At the r2SCAN level, Ga2PtSrGe in Imm2 shows an optical reflectivity R at 450 nm of 55 %, an optical reflectivity R at 550 nm of 54 %, an optical reflectivity R at 633 nm of 52 % and an optical reflectivity R at 650 nm of 51 %.